DFT results

AgNi2SbTe4 (I-42m) / SevenNet-l3i5 (machine-learned potential) / incompressibility: 59 GPa
Ni₃Mn₂Ge (P6₃/mmc) / DFT-PBEsol / incompressibility: 168 GPa
C₂₆H₈I₂F₁₄N₂O₄ (P1̄) / HSE06+D3(BJ) / incompressibility: 9 GPa
Kr (P6₃/mmc) / rVV10 / incompressibility: 5 GPa [measured: Kr (fcc, Fm-3m): bulk modulus = 3.6 GPa (low temperature)]
AuNa₅As₂ (R3̄m) / DFT (r2SCAN) / incompressibility: 30 GPa
BiNaK₂ (P6₃/mmc) / DFT-PBEsol / incompressibility: 14 GPa
Mg6Te5Se (C2/m) / MACE-MPA-0 (machine-learned potential) / incompressibility: 44 GPa
W₄Nb₂TaNi (C2/m) / PET-OMat-S (machine-learned potential) / incompressibility: 232 GPa
Tl₂ScLuSe₄ (P2/m) / PET-OMat-S (machine-learned potential) / incompressibility: 42 GPa
Al₃SbO₇ (R3m), on the lattice of Al3PO7 / DFT (r2SCAN) / incompressibility: 200 GPa
Sc₂YSb₃ (I4/mmm) / DFT (r2SCAN) / incompressibility: 67 GPa
SnCuCs₂TeSe₃ (Cm) / MACE-MPA-0 (machine-learned potential) / incompressibility: 16 GPa
Sc4FePd2Zn (R-3m) / PET-OMat-S (machine-learned potential) / incompressibility: 91 GPa
Ir₂Ta (Fd3̄m), on the lattice of TaCo2 / SevenNet-l3i5 (machine-learned potential) / incompressibility: 617 GPa
Rh₂YMgSi₂ (P3̄m1) / DFT (r2SCAN) / incompressibility: 123 GPa
Bi₂NiCs₂ (Cmcm) / PET-OMat-S (machine-learned potential) / incompressibility: 12 GPa